Simulation summary

formula  symmetry  case  functional  result
FeAsO₃  R3̄, #148  -  r2SCAN+U  density ρ 4.18 g cm⁻³; energy above the convex hull of competing phases 29 meV per atom
Sr₃Hg₁₂TeS₁₄  C2, #5  -  r2SCAN+rVV10  density ρ 7.01 g cm⁻³; energy above the convex hull of competing phases 33 meV per atom; cohesive energy per atom 2.66 eV/atom
BiTaO₅  P1̄, #2  -  r2SCAN meta-GGA  shear modulus G 67 GPa; Young's modulus 170 GPa
SrLaAlGeO₆  R3, #146  copper interstitial  the study of a defect (r2SCAN, against HSE06's band edges)  ΔEf of the defect at midgap under optimal growth conditions for its formation 5.41 eV; formation energy of interstitial Cu at mid-gap, referenced to elemental Cu 5.41 eV
BaPt₄P₆  C2/c, #15  -  r2SCAN meta-GGA  density ρ 9.39 g cm⁻³; energy above the convex hull of competing phases 3 meV per atom; cohesive energy per atom 5.01 eV/atom
Cs₂SnO₃  Cmcm, #63  -  HSE06 hybrid DFT  volume per atom 21 Å³/atom
Th₃Sc₃Zr₄Pt₇Au₃Pb₇Sn₃  R3m, #160  neutral tin vacancy, Sn-rich conditions  r2SCAN+rVV10  ΔEf 4.7 eV
Zn₁₂TiS₁₃  R3, #146  -  HSE06 hybrid DFT  volume per atom 20 Å³/atom